DFT results

* In2Ge2ScGaTe6 (space group C2, #5): r2SCAN+rVV10 (remark: doubtful: the cell and its end members may not have kept one structure) mixing enthalpy with respect to Imm2 InGeGaTe3 and Imm2 InGeScTe3 -7.631 meV/atom